compound, case, method, film thickness (nucleus to nucleus) [Å], shortest interatomic distance d_min [Å]
hexagonal LaH₃O₃(0001), 9.5 Å thick layer, HSE06, 8.976, 0.959